{"formula": "Pb₄Se₅Zn", "sg": "R3̄m", "xc": "MACE-MPA-0 (machine-learned potential)", "lowest q = 0 optical phonon frequency ν_opt (minus sign if imaginary) [cm^-1]": -34.70}
{"formula": "Al₃As₂B₃N₄", "sg": "P3m1", "case": "biaxially strained by -0.5% in the (0001) plane", "xc": "r2SCAN+rVV10", "a-axis lattice constant [angstrom]": 2.935, "c-axis length [angstrom]": 17.99, "ρ_calc [g/cm³]": 3.951, "mean nearest-neighbour distance [angstrom]": 1.761, "smallest first-neighbour distance of arsenic [angstrom]": 1.941, "longest As bond length in the first coordination shell [angstrom]": 2.021}
{"formula": "Cd₄PbS₃Se₂", "sg": "I4mm", "xc": "PET-OMAD-S (machine-learned potential)", "mean atomic volume [A^3/atom]": 22}
{"formula": "YSc2SnC", "sg": "P4/mmm", "xc": "vdW-DF2", "mean atomic volume [A^3/atom]": 21}
{"formula": "AuGeInS₂Se₂", "sg": "C2", "case": "[100] axis strained uniaxially by -1.6%", "xc": "HSE", "longest Ge bond length in the first coordination shell [angstrom]": 2.369, "average transverse strain [%]": 0.361}
{"formula": "Ni5Ag3", "sg": "Fmmm", "case": "-2.4% uniaxial strain along [100]", "xc": "GGA-PBEsol", "electronic density of states near the Fermi level (within about 0.2 eV) [states/eV per atom]": 1.398, "DOS spin polarization near EF [%]": -64.31, "largest local spin magnetic moment μ_spin [Bohr magnetons]": 0.471, "energy relative to the unstrained structure [meV per atom]": 4.532, "σ_uniaxial (tensile > 0) [GPa]": -5.064}
{"formula": "Br₅K₂Li₃", "sg": "C2/m", "xc": "WC", "orientationally averaged effective hole mass (harmonic average) [mₑ]": 1.178}
{"formula": "C10H10F6ClN2P", "sg": "C2/m", "case": "+3% shear strain between [100] and [010]", "xc": "r2SCAN+D3(BJ)", "energy relative to the unstrained structure [meV per atom]": 0.044, "shear stress [GPa]": 0.041}
{"formula": "SrMgZn2Ga2", "sg": "P-3m1", "case": "on the lattice of SrMgAg2Ga2", "xc": "r²SCAN", "electronic density of states near the Fermi level (within about 0.2 eV) [states/eV per atom]": 0.391}
{"formula": "AuGa₄PdZr₂", "sg": "Amm2", "xc": "GGA-PBEsol", "calculated E_gap [eV]": 0.0}
{"formula": "Hg₂Pb₃SSe₄", "sg": "R3m", "xc": "r²SCAN", "mean atomic volume [A^3/atom]": 27}
{"formula": "AgCu₃Si₂Te₈Zn₂", "sg": "C2", "case": "biaxially strained by +1% in the (010) plane", "xc": "r²SCAN", "a-axis lattice constant [angstrom]": 8.603, "b-axis lattice constant [angstrom]": 11.92, "c-axis length [angstrom]": 8.615, "ρ_calc [g/cm³]": 5.661, "mean nearest-neighbour distance [angstrom]": 2.584, "smallest first-neighbour distance of copper [angstrom]": 2.549}
{"formula": "Al₃CrNi₂O₈", "sg": "R3̄m", "xc": "rigid-ion Morse (force field)", "B0 [GPa]": 214}
{"formula": "YbPt3B2", "sg": "P6/mmm", "xc": "TPSS", "mean atomic volume [A^3/atom]": 14}
{"formula": "AuCu₄Er", "sg": "F4̄3m", "xc": "r²SCAN", "mean atomic volume [A^3/atom]": 15}
{"formula": "Bi₅InSr₂", "sg": "I4/mmm", "case": "initially I4/mmm", "xc": "r2SCAN+SOC", "electronic density of states near the Fermi level (within about 0.2 eV) [states/eV per atom]": 0.588}